DFT results

Ni<sub>4</sub>FeO<sub>5</sub> [I4/m, no. 87] by r2SCAN+U => volume per atom 9.4 Å^3/atom